Calculated properties

At the HSEsol level, a (11-20)-oriented slab of Ca2LaAg2Ge2 (thickness: approx. 11 Å, indexing: ordered cell, substitution: Li for outermost Ag) shows a calculated E_g of 0.00 eV. According to TM, trigonal RbPtO6I (11-20) in P312 (10.4 Å thick film) has a calculated E_g of 1.06 eV. Experiment gives Al0.2Ga0.8As (alloy, F-43m) a band gap of 1.76 eV (film, low temperature, -400 mV bias, photocurrent onset). According to r2SCAN, tetragonal Ga4AlAs5 (100) in I-4 (4.5 Å thick film) has a calculated E_g of 0.00 eV. According to rev-vdW-DF2, a (110) film of WCu4Al3 (about 8 Å thick, with Ir for the outermost Al) has a calculated E_g of 0.00 eV. At the HSE06 level, tetragonal Li2TlI3 in P-4m2 shows a calculated E_g of 3.75 eV. According to BEEF-vdW, tetragonal MgIn8 in I4/mmm has a calculated E_g of 0.00 eV. At the r²SCAN0 level, tetragonal NaHg2GaO4 in I-42m shows a calculated E_g of 2.12 eV. At the HSE06 level, orthorhombic In5PAs4 in Imm2 shows a calculated E_g of 0.58 eV. At the LDA level, trigonal YAgSe2 (11-20) in P-3m1 (12.1 Å thick film) shows a calculated E_g of 1.41 eV. According to HSE06, Tl5In3C6 in Pm has a calculated E_g of 0.00 eV. At the HSEsol level, monoclinic In2Se in P21/m shows a calculated E_g of 0.00 eV. According to M05-2X, tetragonal Cs2AlF5 in P4/mmm has a calculated E_g of 11.02 eV. At the r2SCAN level, monoclinic Fe2Nb2O7 (010) in C2/m (4.0 Å thick film) shows a calculated E_g of 0.97 eV. According to HSE06, Y4As2SbBi in P2/m has a calculated E_g of 0.00 eV. According to HISS+SOC, tetragonal Nb2Au (100) in P4/nmm (6.7 Å thick film) has a calculated E_g of 0.00 eV. At the r²SCAN+SOC level, tetragonal WIr2In in P4/mmm shows a calculated E_g of 0.00 eV.